First-principles data

[PBEsol] bcc tungsten: D(E) averaged from about 0.4 eV below to about 0.4 eV above EF = 0.471 states/eV per atom, shear modulus (VRH average) = 157.0 GPa, E_VRH = 405.9 GPa, C11 = 547.6 GPa, C12 = 215.7 GPa, C44 = 151.3 GPa [lab value: shear modulus = 148 GPa (drawn), Young's modulus = 411 GPa (fiber), C11 = 521 GPa (single crystal), C12 = 198 GPa (bcc), C44 = 160 GPa (bcc)]
[PBEsol] RuRhAgAl (space group F-43m, cubic), neutral aluminum antisite on the ruthenium site, 32 atoms per supercell: D(E) averaged from about 0.4 eV below to about 0.4 eV above EF = 0.947 states/eV per atom
[PBE] In2SbBi (space group P4mm, tetragonal), tin at the antimony position, 25% Sn substitution: D(E) averaged from about 0.4 eV below to about 0.4 eV above EF = 0.416 states/eV per atom
[r²SCAN] Zr3NbC4 (space group R-3m, rhombohedral), tin at the niobium position, 1 out of 4: D(E) averaged from about 0.4 eV below to about 0.4 eV above EF = 0.203 states/eV per atom
[revPBE] A15 Mo3Al, manganese at the aluminum position, 25% Mn substitution: D(E) averaged from about 0.4 eV below to about 0.4 eV above EF = 0.637 states/eV per atom, spin polarisation near the Fermi level = 15.73 %, net magnetic moment of the simulation cell (spin only) = 3.072 Bohr magnetons, largest local spin magnetic moment μ_spin = 2.622 Bohr magnetons
[LDA] LaPd2Sb2 (space group P4/nmm, tetragonal), germanium at the antimony position (5-fold site), 25% Ge substitution: D(E) averaged from about 0.4 eV below to about 0.4 eV above EF = 0.484 states/eV per atom
[PBEsol] LaEuP2O8 (space group I-4m2): D(E) averaged from about 0.4 eV below to about 0.4 eV above EF = 0.712 states/eV per atom, spin polarisation near the Fermi level = 93.87 %, largest local spin magnetic moment μ_spin = 6.025 Bohr magnetons
[PBEsol] HfTiSi4 (space group C2/m): D(E) averaged from about 0.4 eV below to about 0.4 eV above EF = 0.270 states/eV per atom